[r2SCAN] Hf5Mo5Ge6 [P321, No. 150], neutral Mo-on-Hf antisite defect (Mo_Hf) (8-fold site), 32-atom supercell, referenced to the pure elements: formation energy E_f = 1.03 eV
[r2SCAN] InAl3N4 [Pm, No. 6], neutral N vacancy defect (Vac_N) (site 6 of 8), supercell of 32 atoms (remark: doubtful: the moment doesn't fit the electron count, so bands are partly filled on this k-mesh): net spin magnetic moment per cell = 0.704 Bohr magnetons, max. atomic spin moment ms = 0.039 Bohr magnetons
[HSE06+D3] ScSe2 [P-1, No. 2], two-dimensional crystal, 1 monolayer: ionization potential (IP) = 6.72 eV
[r2SCAN] AgSnInSe3 [Cmcm, No. 63]: lattice parameter along the a axis = 3.948 angstrom, b lattice parameter = 14.21 angstrom, unit-cell parameter c = 10.97 angstrom
[MVS] Cd3ZnSe3Te [Pm], neutral Zn-on-Cd antisite (site 1 of 3), 32-atom cell: calculated largest eigenvalue gap in the neighborhood of the Fermi level = 1.996 eV, calculated energy gap between occupied and unoccupied states = 1.996 eV
[r2SCAN] Sr3Cu2O7 [I4/mmm], Ba substituting for Sr (9-fold site), 1 in 12: lattice parameter along the a axis = 3.863 angstrom, unit-cell parameter c = 19.88 angstrom, average distance from the dopant site to its 9 nearest neighbors = 2.711 angstrom, ΔV_atom/V_atom = 1.012 %
[PBEsol] HfZr4In [P2/m, No. 10]: calculated band gap = 0.00 eV
[r2SCAN] In2Al2AsSb3 [P1]: reciprocal of the direction-averaged inverse hole effective mass = 0.128 mₑ
[HSE06] GaAl5As3Sb3 [Pm]: calculated largest eigenvalue gap in the neighborhood of the Fermi level = 1.451 eV, calculated energy gap between occupied and unoccupied states = 1.451 eV
[HSE03] YIrGa [Pnma, No. 62], (001) facet, 3.8 Å slab (remark: doubtful): electronic DOS in a window of about ±0.2 eV centered on the Fermi energy = 0.430 states/eV per atom
[PET-OMat-S (machine-learned potential)] HfRh6Si4 [P-6m2], neutral Rh-on-Si antisite (9-fold site), 33-atom cell, from the pure elements: formation energy E_f = 4.89 eV
[WC] HfPd2Au6, thin film exposing the (100) face, thickness ≈ 12 Å, indices referred to the ordered cell, Hg substituted for the outermost Au: work function = 4.37 eV
[r2SCAN] chalcopyrite ZnSnP2 [I-42d], Si substituting for P, 1 in 16: substitutional energy = 1.65 eV
[TASK] Pd5Ag3 [Fmmm, No. 69]: electronic DOS in a window of about ±0.4 eV centered on the Fermi energy = 0.723 states/eV per atom
[BEEF-vdW] InAl3Sb4 [Cm]: calculated band gap = 0.48 eV
[MACE-MPA-0 (machine-learned potential)] Si4C [I41/amd], (101) surface, 10.4 Å film: surface energy σ = 1.19 J m-2
[LDA] r-TiAl2, (001) facet, 6.0 Å slab (remark: doubtful: it includes the strain energy of another functional's geometry): surface energy σ = 1.86 J m-2
[BEEF-vdW] Sr2NiCuP2 [P-6m2, No. 187], neutral P self-interstitial (P_i), 24-atom supercell, referenced to the pure elements (remark: doubtful: it includes the strain energy of another functional's geometry): formation energy E_f = 1.30 eV
[PET-OMat-S (machine-learned potential)] Sr2Au4Ga3Al [P-4m2, No. 115], neutral Ga-on-Au antisite defect (Ga_Au) (site 1 of 3), 30-atom supercell, referenced to the pure elements: formation energy E_f = 0.25 eV
[HSE06] Ca5InSi2 [Fmmm, No. 69], neutral Ca vacancy defect (Vac_Ca) (7-fold site), 32-atom supercell, referenced to the pure elements (remark: doubtful: it includes the strain energy of another functional's geometry): formation energy E_f = 2.44 eV
[LDA] CsRbH2 [P4/mmm, No. 123], neutral Rb-on-Cs antisite defect (Rb_Cs), 32-atom supercell, referenced to the pure elements (remark: doubtful: it includes the strain energy of another functional's geometry): formation energy E_f = 0.27 eV
[WC] Ba3SbO6 [R-3, No. 148], neutral O self-interstitial (O_i), 30-atom supercell, referenced to the pure elements (remark: doubtful: it includes the strain energy of another functional's geometry): formation energy E_f = -0.01 eV
[PBEsol] TaO2 [P21/c, No. 14], (001) facet, 5.1 Å slab: ionization potential (IP) = 4.71 eV
[vdW-DF] YAgZrS4 [Imma, No. 74]: CBM effective mass = 0.35 mₑ